amorphous indium gallium zinc oxide with an atomic ratio of In:Ga:Zn = 1:4:1, O atom (neighbours Ga at 1.86 Å (which has 4 O), Ga at 1.90 Å (3 O), In at 2.25 Å (6 O); 2.49 Å from the defect) at an O vacancy with one H 3.0 Å away (charge 0; as a hydroxyl; the missing O was bonded to 1 In and 2 Ga; the metals nearest to the vacant site are Ga at 1.4 Å, In at 1.7 Å, Ga at 1.7 Å, Ga at 3.3 Å and Ga at 3.4 Å) / HSE06 on r2SCAN geometries (remark: a learned potential made the glass; it may ionize in a larger cell) / s-projected atomic spin population (PAW sphere): 0.005 electrons / p spin population ρp inside the atom's PAW sphere: 0.022 electrons
a shorted capacitor of polar (Pca21) ZrO2 (001) between W(110) electrodes, 8 cation planes thick, bcc W strained to fit the film, abrupt single-domain model, polarization counted from cubic fluorite, with 1/2 F added for each outermost cation at its top interface, polarized toward the top interface, at the interface that the polarization points toward / r2SCAN+rVV10 (remark: not checked against measurements) / signed distance from the film's outermost cation plane to its outermost oxygen atom (outward positive): 1.33 Å
amorphous In-Ga-O with In:Ga = 2:1, O atom (bonded to 2 In and 1 Ga at 1.83 to 2.16 Å), defect-free, quenched sample 5 / r²SCAN (remark: such values missed their lab check; a learned potential made the glass) / ¹⁷O quadrupole coupling constant (C_Q): 5.31 MHz / EFG asymmetry parameter η: 0.81
the aqueous oxidation of the Si-C bond of Si(OH)F2-CH2SiH3 (a cluster model of SiC or SiCO) by HO2⁻, 3 further explicit waters, etchant at 1 mol/L, multistep oxidation / ωB97M-V/C-PCM//B3LYP-D4 (remark: this method missed its lab check; probably too high, as this functional overestimates saddles with a long O-O bond) / Gibbs energy of the second transition state relative to the separated reactants (C-O forms, Si-C breaks and O-O breaks, 25 °C): 80.0 kJ/mol
bare amorphous Al2O3, etch step *OH + *OH → *O + H2O(g) (H2O forming from OH and a neighbouring OH; once the site has reacted with 2 HF), at a site with one O that starts bonded to H at 0.97, Al at 1.86 and Al at 1.87 Å, whose 0.97 Å bond breaks, 1.11 nm² cell / HSE06-D3(BJ)//r2SCAN+rVV10 (remark: not checked against measurements; a higher saddle may lie on the way; includes a rearrangement after desorption; one patch of a glass that a learned potential made; the initial surface may have a lower form) / max(E_later − E_earlier) over all pairs of states on the reaction pathway, desorption included: 1.67 eV
RuAl (Pm3̄m, No. 221), substitutional-interstitial Mn-O pair (Mn on the Al site), CsCl type structure, 108-site supercell, 1.95 Å apart, sharing no host neighbours, O beside 1 Al / r²SCAN / atomic magnetic moment of manganese: 3.09 Bohr magnetons / atomic magnetic moment of oxygen: 0.03 Bohr magnetons
hydrogen interstitial defect in amorphous In-Ga-Zn oxide of metal composition In:Ga:Zn = 5:1:6, 162-atom sample no. 6 / HSE06 + transition-state theory with r2SCAN prefactors (remark: a learned potential made the glass; the activation energy is too high, to judge by measurements) / common logarithm of the defect's diffusion coefficient in cm² s⁻¹, charge state +1, 100 °C: -13.8 / common logarithm of the defect's diffusion coefficient in cm² s⁻¹, charge state +1, 200 °C: -11.3 / common logarithm of the defect's diffusion coefficient in cm² s⁻¹, charge state +1, 300 °C: -9.7 / common logarithm of the defect's diffusion coefficient in cm² s⁻¹, charge state +1, 400 °C: -8.6
CH₃CH₂I/Ru(0001) (methylcyclopentadienyl precoverage 1.9 nm⁻²), 1.59 nm² cell / optB88-vdW//rev-vdW-DF2 (remark: the same calculation in rev-vdW-DF2 missed its lab check on clean surfaces; the clean surface's cell may differ in width) / shift in adsorption energy vs. the clean surface (positive if weaker): 0.18 eV
rocksalt MgO, (Sc_Mg–V_Mg) defect complex, charge +2, spin 3/2, about C2v symmetry, nucleus: O with 5 Mg at 2.13 to 2.23 Å, with the most spin, mean of 2 alike / r2SCAN on HSE06 geometries / eQV_zz/h at the ¹⁷O nucleus: -10.9 MHz / spin density integrated over the atom's Voronoi cell: 0.612 electrons
sinoite (Si₂N₂O), (B_Si–N_O) defect complex, charge +1, spin 1/2, about C1 symmetry, nucleus: Si with 1 O at 1.60 Å and 3 N at 1.69 to 1.83 Å, 2.74 Å from the atom with the most spin / r2SCAN on HSE06 geometries / spin density integrated over the atom's Voronoi cell: 0.015 electrons
Si vacancy near the SiO₂/Si₀.₇₅Ge₀.₂₅(001) interface (Si₀.₇₅Ge₀.₂₅ strained to Si), 7.8 Å into the Si0.75Ge0.25 from interface 1, at a site bonded to 1 Ge + 3 Si / r²SCAN (remark: one site in one model; one charge is only metastable; the same calculation in HSE06 missed its lab check) / ε(+2/+1) − E_VBM, Si₀.₇₅Ge₀.₂₅: -0.51 eV / ε(+1/0) − E_VBM, Si₀.₇₅Ge₀.₂₅: -0.28 eV
the reaction Cu(hfac)2* → Cu(hfac)* + hfac* on Al-terminated θ-CuAl2(001) precovered with 21.9 Cu per nm², 1.83 nm² cell, hfac: hexafluoroacetylacetonate / r2SCAN+rVV10//rev-vdW-DF2 (remark: the same calculation in rev-vdW-DF2 missed its lab check on clean surfaces' barriers; the surface itself rearranges; the layer rearranges into a lower form than its reference; it may split as it lands; counts from the reactant's rearranged layer; the layer is metastable; only an estimate, as no saddle converged) / activation energy (Ea) relative to the adsorbed reactant state: 0.14 eV